DFT results

Within MACE-MPA-0 (machine-learned potential), rutile VO2 in P42/mnm (+1.5% uniaxial strain along [110]) is found to have an energy relative to the unstrained cell of 1.984 meV/atom and a uniaxial stress, positive in tension of 3.712 GPa.
CuAg3Zn2Si2S8 in P1 (+2% uniaxial strain along [010]) was studied in MACE-MPA-0+D3(BJ) (machine-learned potential), where its energy relative to the unstrained cell equals 1.297 meV/atom and its uniaxial stress, positive in tension equals 1.066 GPa.
Within rev-vdW-DF2, RuO4 in C2/c (-2% biaxial strain in the (100) plane) is found to have an energy relative to the unstrained cell of 1.765 meV/atom and a mean in-plane stress, positive in tension of -0.608 GPa.
Within r²SCAN, calcium ferrite-type CaAl2O4 in Pnma (-1.5% biaxial strain in the (001) plane) is found to have an energy relative to the unstrained cell of 5.961 meV/atom and a mean in-plane stress, positive in tension of -6.625 GPa.
Within EAM (force field), TiAg6Al5 in Cmmm (+1.5% biaxial (001) strain at constant perpendicular cell length) is found to have an energy relative to the unstrained cell of 4.915 meV/atom and a mean in-plane stress, positive in tension of 2.908 GPa.
Within PET-OMat-S (machine-learned potential), Sn2BiScSe2S3 in Cm (+1.2% biaxial strain parallel to (001)) is found to have an energy relative to the unstrained cell of 2.117 meV/atom and a mean in-plane stress, positive in tension of 1.014 GPa.
Within MACE-MPA-0+D3(BJ) (machine-learned potential), 2H-WS2 in P63/mmc (+2.4% shear deformation between [1-100] and [0001]) is found to have an energy relative to the unstrained cell of 0.505 meV/atom and a shear stress of 0.390 GPa.
NbAs in I41md (uniaxially strained by -0.75% along [110]) was studied in PET-OMat-S (machine-learned potential), where its energy relative to the unstrained cell equals 1.015 meV/atom and its uniaxial stress, positive in tension equals -2.373 GPa.
InGaSb2 in P4/mmm (+2% uniaxial strain along [110]) was studied in GGA-PBEsol (remark: doubtful: the k-mesh, or the interpolation on it, may be too coarse), where its energy relative to the unstrained cell equals 3.196 meV/atom and its uniaxial stress, positive in tension equals 1.890 GPa.
Within PET-OMat-S (machine-learned potential), VAu2 in Cmcm (uniaxially strained by -1.5% along [100]) (remark: doubtful) is found to have an energy relative to the unstrained cell of 1.826 meV/atom and a uniaxial stress, positive in tension of -2.445 GPa.
Eu2Zn7Al in P-4m2 (-1% uniaxial strain along [110]) was studied in MACE-MPA-0 (machine-learned potential), where its energy relative to the unstrained cell equals 0.330 meV/atom and its uniaxial stress, positive in tension equals -0.532 GPa.
MgCu4P2 in R-3m (uniaxially strained by -1% along [11-20]) was studied in SevenNet-0 (machine-learned potential), where its energy relative to the unstrained cell equals 0.042 meV/atom and its uniaxial stress, positive in tension equals 0.019 GPa.
Within PET-OMat-S (machine-learned potential), TiRh4Al5 in P4/mmm (-2.25% biaxial (001) strain at constant perpendicular cell length) is found to have an energy relative to the unstrained cell of 17.81 meV/atom and a mean in-plane stress, positive in tension of -9.498 GPa.
laitakarite (Bi4Se3) in R-3m (-2.4% uniaxial strain along [0001]) was studied in PET-OMat-S+D3(BJ) (machine-learned potential), where its energy relative to the unstrained cell equals 1.220 meV/atom and its uniaxial stress, positive in tension equals -0.509 GPa.
PtNi2Cu3 in Amm2 (+2.25% shear deformation between [001] and [100]) was studied in PET-OMat-S (machine-learned potential), where its energy relative to the unstrained cell equals 0.709 meV/atom and its shear stress equals 0.829 GPa.
Within PET-MAD-S 1.6 (machine-learned potential), Pd8TeSe in C2 (-1% biaxial strain parallel to (001)) is found to have an energy relative to the unstrained cell of 1.084 meV/atom and a mean in-plane stress, positive in tension of -1.111 GPa.
Within r²SCAN, Bi2S3 in Pccn (+2.4% biaxial strain parallel to (001)) is found to have an energy relative to the unstrained cell of 3.807 meV/atom and a mean in-plane stress, positive in tension of 0.847 GPa.
Within r²SCAN, SnPtS4 in P-4m2 (+3% uniaxial strain along [001]) is found to have an energy relative to the unstrained cell of 3.583 meV/atom and a uniaxial stress, positive in tension of 1.800 GPa.
Within PET-OMAD-S (machine-learned potential), Mo10B4AsP in I422 (uniaxially strained by +1% along [100]) is found to have an energy relative to the unstrained cell of 0.962 meV/atom and a uniaxial stress, positive in tension of 2.432 GPa.
In3Ga3PAs5 in R3 (uniaxially strained by -0.5% along [0001]) was studied in vdW-DF2, where its energy relative to the unstrained cell equals 0.223 meV/atom and its uniaxial stress, positive in tension equals -0.459 GPa.
Cu7Sn3 in C2/m (uniaxially strained by +3% along [001]) was studied in r²SCAN (remark: doubtful: the k-mesh, or the interpolation on it, may be too coarse), where its energy relative to the unstrained cell equals 0.535 meV/atom and its uniaxial stress, positive in tension equals 0.168 GPa.
Mg6CuGa in Amm2 (+2.25% shear deformation between [100] and [010]) was studied in MACE-MPA-0 (machine-learned potential), where its energy relative to the unstrained cell equals 0.758 meV/atom and its shear stress equals 0.534 GPa.
TiNbW2Al12 in Pmmm (uniaxially strained by +1% along [100]) was studied in PET-OMAD-S (machine-learned potential), where its energy relative to the unstrained cell equals 0.605 meV/atom and its uniaxial stress, positive in tension equals 1.249 GPa.
Co3Al4 in I4/mmm (+1.5% biaxial (001) strain at constant perpendicular cell length) was studied in r²SCAN (remark: doubtful), where its energy relative to the unstrained cell equals 5.457 meV/atom and its mean in-plane stress, positive in tension equals 4.578 GPa.